DFT (LDA) predicts that Zn4STe3 (Amm2) (remark: doubtful: it includes the strain energy of another functional's geometry) has a formation energy of -0.34 eV/atom. DFT-PBEsol gives Zr4PdLi (P4/mmm) a density of states within about 0.2 eV of the Fermi level of 0.579 states/eV per atom, a shear modulus (Hill average) of 38.87 GPa, a Young's modulus (Hill average) of 99.08 GPa, an elastic constant C11 of 150.9 GPa, an elastic constant C12 of 48.45 GPa and an elastic constant C13 of 59.98 GPa. DFT (LDA) predicts that trigonal LiIrSe2 (P-3m1) (remark: doubtful) has a mean electronic relative permittivity of 17.51 and a long-wavelength refractive index (mean over directions) of 4.185. DFT-PBEsol predicts that orthorhombic LaLuIr4B4N2 (Cmmm) (remark: doubtful: the cell and its end members may not have kept one structure) has an energy of mixing from LaIr2B2N and LuIr2B2N in the I4/mmm structure of 5.388 meV/atom. DFT-r2SCAN predicts that rhombohedral InPO2 (R-3m) has a density of states within about 0.2 eV of the Fermi level of 0.162 states/eV per atom and a mean Fermi velocity of 9.765 10⁵ m/s. DFT-HSE06 predicts that LiAlS2 (R-3m) (on the lattice of LiRhS2) has a computed band gap of 3.34 eV. PET-OMAD-S (machine-learned potential) predicts that trigonal Ga6As5N (P31m) has a bulk modulus of 75 GPa. MS2 gives CuAg (P-6m2) (on the lattice of PdAg) a density of states within about 0.2 eV of the Fermi level of 0.324 states/eV per atom and a mean Fermi velocity of 11.11 10⁵ m/s.